compound  space group  functional  result
Bi4In4Sr3  Immm  r²SCAN+rVV10  mean energy of the filled bismuth 6p states measured from the Fermi level -2.42 eV
HfRb2BrCl5  I4mm  r²SCAN+rVV10  shortest Hf–Cl distance 2.45 Å; shortest Hf–Br distance 2.62 Å; shortest Rb–Br distance 3.57 Å
Mg2Rh5GeB2  P4/mbm  DFT (r2SCAN)  calculated energy band gap 0.00 eV
Ga2In2Y5  Cmce  DFT (r2SCAN)  electric field gradient V_zz at In 14.8 ×10²¹ V/m²; EFG asymmetry parameter η at the In site 0.13; In NQCC (absolute value) 276 MHz; highest NQR transition frequency for In 45.9 MHz; electric field gradient V_zz at Ga 3.21 ×10²¹ V/m²; EFG asymmetry parameter η at the Ga site 0.79
Pb2BaTlCl8  Pmmm  r²SCAN+rVV10  density of states effective mass for electrons 4.8 mₑ; effective density of states in the conduction band at 300 K 2.6e+20 cm^-3; splitting between the lowest CB and the next like-spin CB 2.85 eV; hole eff. mass 3.8 mₑ; m*_DOS,h 5.6 mₑ; 300 K effective density of valence-band states N_V 3.3e+20 cm^-3
PuCuAcO6  C2  r²SCAN+U  shortest Pu–O distance 1.94 Å; shortest Cu–O distance 1.95 Å; shortest Ac–O distance 2.47 Å
Be4LiP3  R-3m  DFT (r2SCAN)  average net Bader charge per Li atom 0.90 e; average net Bader charge per Be atom 1.62 e; average net Bader charge per P atom -2.46 e
CuPdMg2Ge2  Ibam  DFT (r2SCAN)  shortest Cu–Ge distance 2.51 Å; shortest Pd–Ge distance 2.58 Å; shortest Mg–Ge distance 2.73 Å
Ga4Pd3IrSr2  P-4m2  DFT (r2SCAN)  Ir 5d PDOS per atom integrated over occupied states 8.2; mean energy of the filled iridium 5d states measured from the Fermi level -2.56 eV; Pd 4d PDOS per atom integrated over occupied states 9.3; mean energy of the filled palladium 4d states measured from the Fermi level -3.51 eV; Ga 4s PDOS per atom integrated over occupied states 1.3; mean energy of the filled gallium 4s states measured from the Fermi level -6.55 eV
MoPd4Au  Pmmm  DFT (r2SCAN)  volume per atom 15.3 Å^3/atom
Ni2TbB2  C2/c  DFT (r2SCAN)  electric field gradient V_zz at Ni -2.52 ×10²¹ V/m²; EFG asymmetry parameter η at the Ni site 0.74; Ni NQCC (absolute value) 9.88 MHz; highest NQR transition frequency for Ni 5.37 MHz; electric field gradient V_zz at B 0.83 ×10²¹ V/m²; EFG asymmetry parameter η at the B site 0.58
SnHgCa  P63/mmc  DFT (r2SCAN)  absorption cross section per particle volume (C_abs/V) for a small sphere immersed in water, 400 to 700 nm 21 μm²/μm³; absorption cross section per particle volume (C_abs/V) for a small sphere immersed in water, 700 to 1350 nm 3.3 μm²/μm³